DFT results

* ZrNiSi4 (Amm2), at 4 GPa: PBE density of states within about 0.2 eV of the Fermi level 0.515 states/eV per atom
* Cu3Au-type InPt3: PBE+rVV10L density of states within about 0.2 eV of the Fermi level 0.779 states/eV per atom, mean Fermi velocity 3.826 10⁵ m/s